First-principles data

[hybrid DFT (HSE06)] Hf2MoO6 [P-1], temperature: 300 (remark: without scattering by spins): lattice thermal conductivity in its best direction at 300 K by the Boltzmann equation in HSE06 = 24.50 W/(m K), mean lattice thermal conductivity with one isotope of each element at 300 K by the Boltzmann equation in HSE06 = 18.99 W/(m K), lattice thermal conductivity along a at 300 K by the Boltzmann equation in HSE06 = 24.47 W/(m K), lattice thermal conductivity along b at 300 K by the Boltzmann equation in HSE06 = 14.85 W/(m K), lattice thermal conductivity along c at 300 K by the Boltzmann equation in HSE06 = 17.84 W/(m K)